Calculated properties

[PBEsol ΔSCF on r2SCAN geometries] 4H-silicon carbide, Ptᵢ defect, 4H polytype, charge +2, atom: Pt with 3 C at 1.84 to 2.15 Å and 4 Si at 2.19 to 2.55 Å, part of the defect (remark: such values missed their lab check, which had only other elements; less sure, as charge may have moved towards the hole): core-level Pt 4f binding-energy shift (relative to interstitial Pt at charge 0) = 1.69 eV
[r2SCAN ΔSCF] monoclinic HfO₂(010) film contacted on both sides by Pt(111), Pt atom (bonded to 1 F at 2.24 Å and 9 Pt at 2.65 to 3.02 Å; bonded to the added F; 0.3 Å into the electrode from the electrode's outer plane) at interstitial F (1.9 Å into the monoclinic HfO2(010) from the electrode's outer plane) in a stack (remark: atoms' shifts narrowly missed their lab check; one small model of the interface): core-level Pt 4f binding-energy shift (relative to the mean line inside the electrode without the defect) = -0.07 eV